Simulation summary

At the MS-PBEl level, Hf2V2C3N (Pmmm) shows an E_f of -0.74 eV/atom.
According to LDA, PtNiCu2 (P4/mmm) has an E_f of -0.06 eV/atom.
According to PBEsol, Li2BaCaSb2 (P-3m1) has an E_f of -0.98 eV/atom.
According to PBEsol, orthorhombic Ca8N2Bi2TeSe (Amm2) has an E_f of -1.26 eV/atom.